Simulation summary

We ran N12 on rhombohedral B4PAsSb2 [R3m] and found that its formation energy is 0.1 eV per atom.
We ran DFT (PBEsol) on rhombohedral manganese carbodiimide [R-3m] and found that its formation energy is 0.0 eV per atom.